Simulation summary

[hybrid DFT (HSE06)] (11-20) PtLuP surface (P-6m2, #187), film thickness 8.1 Å: density of states within about 0.2 eV of the Fermi level = 0.233 states/eV per atom
[r2SCAN+SOC] (100) Pd2SrSb surface (Pnma, #62), film thickness 11.6 Å: density of states within about 0.2 eV of the Fermi level = 0.531 states/eV per atom
[DFT (r2SCAN)] Sn2MgAs2 (R-3m, #166): density of states within about 0.2 eV of the Fermi level = 0.231 states/eV per atom
[HSE12s] V2In (I4/mmm), (100) surface, 6.3 Å film: density of states within about 0.2 eV of the Fermi level = 0.630 states/eV per atom
[DFT (r2SCAN)] Y3Ir (Pnma), (100) surface, 3.6 Å film: density of states within about 0.2 eV of the Fermi level = 1.380 states/eV per atom
[DFT (r2SCAN)] (110) ZrHfCSi surface (P4/mmm, #123), film thickness 7.5 Å: density of states within about 0.2 eV of the Fermi level = 0.254 states/eV per atom
[r2SCAN+SOC] (110) WVGeSi3 surface (P4mm, #99), film thickness 11.3 Å: density of states within about 0.2 eV of the Fermi level = 0.565 states/eV per atom
[DFT (LDA)] (11-20) ordered InP0.6As0.4 surface (R-3m, #166), film thickness 7.8 Å (remark: doubtful): density of states within about 0.2 eV of the Fermi level = 0.398 states/eV per atom
[DFT (r2SCAN)] (10-10) Ti2Ge surface (P-62m, #189), film thickness 6.0 Å: density of states within about 0.2 eV of the Fermi level = 1.548 states/eV per atom
[DFT (LDA)] Fe2Co3, (0001) film, about 8 Å thick ({111} on the underlying cubic axes), with Mn for the outermost Co: density of states within about 0.2 eV of the Fermi level = 1.159 states/eV per atom, spin polarisation near the Fermi level = -15.52 %, largest spin moment on one atom = 3.632 μB
[TM] GaAuSr4 (P4/mmm, #123): density of states within about 0.2 eV of the Fermi level = 0.938 states/eV per atom
[DFT (r2SCAN)] CoPdSi (P4/nmm), (100) surface, 3.5 Å film: density of states within about 0.2 eV of the Fermi level = 0.571 states/eV per atom, spin polarisation near the Fermi level = -24.41 %, largest spin moment on one atom = 1.598 μB
[r2SCAN+D3(BJ)-ATM] (111) VK2Br6 surface (Fm-3m, #225), film thickness 5.9 Å (remark: doubtful: the run may have ended in a false, metastable or unconverged electronic or spin state): density of states within about 0.2 eV of the Fermi level = 0.531 states/eV per atom, spin polarisation near the Fermi level = 99.95 %
[HISS] (110) Al5Cu4Rh surface (P4/m, #83), film thickness 4.6 Å: density of states within about 0.2 eV of the Fermi level = 0.370 states/eV per atom
[DFT (r2SCAN)] (100) Ni2YSiP surface (I4mm, #107), film thickness 5.8 Å: density of states within about 0.2 eV of the Fermi level = 0.532 states/eV per atom
[DFT-PBEsol] Sc3Mo4 (I4/mmm), (101) surface, 9.4 Å film: density of states within about 0.2 eV of the Fermi level = 1.299 states/eV per atom
[DFT (r2SCAN)] (110) Ni4CoSc5 surface (P4/mmm, #123), film thickness 8.8 Å: density of states within about 0.2 eV of the Fermi level = 0.568 states/eV per atom, spin polarisation near the Fermi level = -6.06 %, largest spin moment on one atom = 1.115 μB
[r2SCAN+SOC] IrAg2CuAl4 (P3m1): density of states within about 0.2 eV of the Fermi level = 0.224 states/eV per atom
[r2SCAN+rVV10] Nb2IrPd (P4/mmm), (110) surface, 6.0 Å film: density of states within about 0.2 eV of the Fermi level = 0.779 states/eV per atom
[DFT-PBEsol] (001) IrBa2O4 surface (I4/mmm, #139), film thickness 19.8 Å: density of states within about 0.2 eV of the Fermi level = 0.519 states/eV per atom
[WC] (100) Pt4V surface (I4/m, #87), film thickness 9.2 Å: density of states within about 0.2 eV of the Fermi level = 0.863 states/eV per atom
[hybrid DFT (HSE06)] ZrTiSn (I4/mmm), (100) surface, 5.9 Å film: density of states within about 0.2 eV of the Fermi level = 0.506 states/eV per atom, spin polarisation near the Fermi level = 20.37 %
[BEEF-vdW] SnTa8 (I4/mmm, #139): density of states within about 0.2 eV of the Fermi level = 1.057 states/eV per atom
[r2SCAN+SOC] Ba2Zn2Al (C2/m), (010) surface, 4.9 Å film: density of states within about 0.2 eV of the Fermi level = 0.765 states/eV per atom